a NiAl<sub>4</sub>(001) slab (space group I4/m, #87) (film thickness 5.8 Å) was studied in DFT (PBE), where its workfunction equals 4.44 eV.

Within DFT-LDA, an InBP<sub>2</sub>(11-20) slab (space group R3m, #160) (film thickness 5.4 Å) is found to have an ionization potential of 4.49 eV.

Within r2SCAN meta-GGA, neutral V<sub>Al</sub> in ThAl<sub>4</sub>C<sub>4</sub> (space group I4/m, #87) (supercell of 27 atoms) is found to have an average nearest-neighbor outward relaxation at the defect site of 0.111 angstrom and a maximum host-atom displacement of 0.228 angstrom.

KNaPb<sub>7</sub> (space group P3m1, #156) was studied in PET-OMAD-S (machine-learned potential) (remark: doubtful: it relaxed to a cell whose proportions differ from the given one's by over 8%), where its E<sub>form</sub> equals -0.07 eV per atom.